Calculated properties

MgVRu2 (P4/mmm) by PBEsol => formation energy -0.18 eV/atom
Ba3Mg4Zn4 (I-42m), neutral Mg on the Zn site, 33-atom cell by r2SCAN => DOS near EF (about ±0.4 eV) 0.753 states/eV per atom